crystal, symmetry, case, functional, remark, electronic density of states near the Fermi level (within about 0.4 eV) [states/eV per atom]
Nb₄AlTe₈, No. 216, -, rev-vdW-DF2, doubtful, 0.544
ordered TiSi₀.₆₂₅Ge₀.₃₇₅, No. 6, -1% biaxial strain parallel to (001), DFT (PBE), -, 0.555
cubic Ti₂C, -, "biaxially strained by -3% in the (001) plane, cell otherwise fixed", DFT (LDA), -, 0.554
ZrMoO₄, No. 4, uniaxial strain ε = +1.5% along [001], r²SCAN+rVV10, -, 0.361